Computed values

Compound  Symmetry  Case  Functional  Remark  Direction-averaged hole mass mh (harmonic mean) [m0]
C2F6Hg2O6S2  P-1, triclinic  pressure: 1.5 GPa  r²SCAN+D3(BJ)  doubtful  4.975